Computed values

According to r2SCAN with independent particles and HSE06's gap, where absorption reaches 1 per μm, orthorhombic Ca₂Si (gap: HSE06, wavelength: 589, thickness: 500) (remark: 0.40 eV above the gap) has a photon energy at which absorption reaches 1 per μm of 1.11 eV.
According to r2SCAN with independent particles and HSE06's gap, where absorption reaches 1 per μm, 1T-HfS₂ (remark: by direct transitions alone, 0.97 eV above the indirect gap) has a photon energy at which absorption reaches 1 per μm of 2.81 eV.
At the r2SCAN with independent particles and HSE06's gap, where absorption reaches 1 per μm level, calcium oxide (CaO₃) in Aea2, #41 (remark: 0.46 eV above the gap) shows a photon energy at which absorption reaches 1 per μm of 5.25 eV.
According to r2SCAN with independent particles and HSE06's gap, where absorption reaches 1 per μm, HgTeO3 in P-1 (gap: HSE06, wavelength: 589, thickness: 500) (remark: by direct transitions alone, 0.29 eV above the indirect gap) has a photon energy at which absorption reaches 1 per μm of 3.90 eV.
At the r2SCAN+U with independent particles and r2SCAN+U's gap, where absorption reaches 1 per μm level, lithium manganese titanium oxide (LiMnTiO₄) in Imma, #74 shows a photon energy at which absorption reaches 1 per μm of 1.43 eV.
At the r2SCAN+U with independent particles and r2SCAN+U's gap, where absorption reaches 1 per μm level, PtCrSbO₆ in P4₂nm, #102 (remark: 0.56 eV above the gap) shows a photon energy at which absorption reaches 1 per μm of 2.09 eV.
According to r2SCAN with independent particles and r2SCANh's gap, where absorption reaches 1 per μm, Ba₃ZnTiWO₉ in P3m1, #156 (gap: own, wavelength: 589, thickness: 500) (remark: by direct transitions alone, 0.27 eV above the indirect gap) has a photon energy at which absorption reaches 1 per μm of 4.40 eV.
According to r2SCAN+U with independent particles and r2SCAN+U's gap, where absorption reaches 1 per μm, Na3Cu2FeO6 in C2/m (remark: by direct transitions alone, 0.22 eV above the indirect gap) has a photon energy at which absorption reaches 1 per μm of 0.32 eV.
According to r2SCAN+rVV10 with independent particles and HSE06's gap, where absorption reaches 1 per μm, yttrium silver telluride (YAgTe₂) in P-42₁m, #113 (remark: 0.50 eV above the gap) has a photon energy at which absorption reaches 1 per μm of 1.95 eV.
At the r2SCAN with independent particles and HSE06's gap, where absorption reaches 1 per μm level, BaGa₂SiS₆ in P1, #1 (remark: by direct transitions alone, 0.47 eV above the indirect gap) shows a photon energy at which absorption reaches 1 per μm of 4.31 eV.
At the r2SCAN+rVV10 with independent particles and r2SCAN+rVV10's gap, where absorption reaches 1 per μm level, gallium telluride (Ga₂Te₅) in C2/m, #12 (gap: own, wavelength: 589, thickness: 500) (remark: by direct transitions alone, 0.40 eV above the indirect gap) shows a photon energy at which absorption reaches 1 per μm of 0.93 eV.
According to r2SCAN with independent particles and HSE06's gap, where absorption reaches 1 per μm, ordered MoTe₁.₅Se₀.₅ in P3m1, #156 (remark: by direct transitions alone, 0.55 eV above the indirect gap) has a photon energy at which absorption reaches 1 per μm of 1.56 eV.
At the r2SCAN with independent particles and HSE06's gap, where absorption reaches 1 per μm level, K₅AsS₄Br₂ in Amm2, #38 (remark: 0.50 eV above the gap) shows a photon energy at which absorption reaches 1 per μm of 3.88 eV.
At the r2SCAN with independent particles and HSE06's gap, where absorption reaches 1 per μm level, indium molybdenum oxide (In₂Mo₃O₁₂) in Pbcn, #60 (gap: HSE06, wavelength: 589, thickness: 500) (remark: by direct transitions alone, 0.07 eV above the indirect gap) shows a photon energy at which absorption reaches 1 per μm of 5.70 eV.
According to r2SCAN with independent particles and HSE06's gap, where absorption reaches 1 per μm, Ba₂O(SeO₄) in C2/m, #12 (gap: HSE06, wavelength: 589, thickness: 500) (remark: 0.59 eV above the gap) has a photon energy at which absorption reaches 1 per μm of 4.61 eV.
At the r2SCAN+U with independent particles and HSE06's gap, where absorption reaches 1 per μm level, iron oxide (FeO) in C2/c, #15 (gap: HSE06, wavelength: 496, thickness: 200) (remark: 1.16 eV above the gap) shows a photon energy at which absorption reaches 1 per μm of 3.41 eV.
At the r2SCAN+rVV10 with independent particles and G0W0's gap, where absorption reaches 1 per μm level, ordered Mg₀.₂Hg₀.₄Cd₀.₄Te in I-4m2, #119 shows a photon energy at which absorption reaches 1 per μm of 1.22 eV.
According to r2SCAN with independent particles and HSE06's gap, where absorption reaches 1 per μm, Cu2GaAlSe4 in I-4 has a photon energy at which absorption reaches 1 per μm of 1.89 eV.
At the r2SCAN with independent particles and HSE06's gap, where absorption reaches 1 per μm level, lanthanum tin oxide (La₂Sn₂O₇) in P2₁/c, #14 (gap: HSE06, wavelength: 589, thickness: 500) shows a photon energy at which absorption reaches 1 per μm of 3.83 eV.
According to r2SCAN with independent particles and HSE06's gap, where absorption reaches 1 per μm, copper aluminum tin sulfide (CuAlSnS₄) in Imma, #74 (gap: HSE06, wavelength: 589, thickness: 500) (remark: by direct transitions alone, 0.10 eV above the indirect gap) has a photon energy at which absorption reaches 1 per μm of 1.56 eV.
According to r2SCAN+U with independent particles and HSE06's gap, where absorption reaches 1 per μm, La2MgMnO6 in P21/c (gap: HSE06, wavelength: 193, thickness: 500) has a photon energy at which absorption reaches 1 per μm of 4.28 eV.
At the r2SCAN+U with independent particles and r2SCAN+U's gap, where absorption reaches 1 per μm level, magnesium chromium oxide (Mg₃Cr₂O₇) in Cmc2₁, #36 shows a photon energy at which absorption reaches 1 per μm of 0.94 eV.
At the r2SCAN with independent particles and HSE06's gap, where absorption reaches 1 per μm level, Al2SnO4 in Ama2 (gap: HSE06, wavelength: 589, thickness: 500) (remark: by direct transitions alone, 0.05 eV above the indirect gap) shows a photon energy at which absorption reaches 1 per μm of 4.73 eV.
At the r2SCAN with independent particles and HSE06's gap, where absorption reaches 1 per μm level, AgCuAl2Te4 in I-4 shows a photon energy at which absorption reaches 1 per μm of 2.23 eV.
According to r2SCAN with independent particles and HSE06's gap, where absorption reaches 1 per μm, beta-HfMo₂O₈ (gap: HSE06, wavelength: 589, thickness: 500) (remark: by direct transitions alone, 0.14 eV above the indirect gap) has a photon energy at which absorption reaches 1 per μm of 4.58 eV.
At the r2SCAN with independent particles and HSE06's gap, where absorption reaches 1 per μm level, orthorhombic CaTiO₃ shows a photon energy at which absorption reaches 1 per μm of 3.97 eV.
At the r2SCAN with independent particles and r2SCANh's gap, where absorption reaches 1 per μm level, chalcopyrite BeSnAs₂ (gap: own, wavelength: 2000, thickness: 500) (remark: by direct transitions alone, 0.46 eV above the indirect gap) shows a photon energy at which absorption reaches 1 per μm of 1.91 eV.
At the r2SCAN with independent particles and HSE06's gap, where absorption reaches 1 per μm level, calcium tantalum molybdenum oxide (Ca₂TaMoO₆) in P2₁/m, #11 (remark: by direct transitions alone, 0.16 eV above the indirect gap) shows a photon energy at which absorption reaches 1 per μm of 2.32 eV.
According to r2SCAN with independent particles and HSE06's gap, where absorption reaches 1 per μm, barium silver oxide (BaAg₆O₄) in Pnna, #52 (remark: 0.34 eV above the gap) has a photon energy at which absorption reaches 1 per μm of 2.42 eV.
At the an independent-particle absorption spectrum (r2SCAN, shifted to HSE06's gap) level, cadmium zinc telluride (CdZn₂Te₃) in Cc, #9 shows a photon energy at which absorption reaches 1 per μm of 2.04 eV, a long-wave birefringence by independent particles of 0.010, a spread of the onset of absorption between polarisations of 0.01 eV, a long-wave refractive index by independent particles of 2.71, an electronic permittivity by independent particles of 7.35 and a limiting solar efficiency of a film 50 nm thick of 8.1 %.
At the r2SCAN+U with independent particles and r2SCAN+U's gap, where absorption reaches 1 per μm level, Ba2Cu7(AsO4)6 in P-1 (remark: by direct transitions alone, 0.17 eV above the indirect gap) shows a photon energy at which absorption reaches 1 per μm of 2.25 eV.
At the an independent-particle absorption spectrum (r2SCAN+rVV10, shifted to G0W0's gap) level, zinc beryllium selenide (ZnBe₂Se₃) in Cmc2₁, #36 (remark: by direct transitions alone, 0.16 eV above the indirect gap) shows a photon energy at which absorption reaches 1 per μm of 4.75 eV.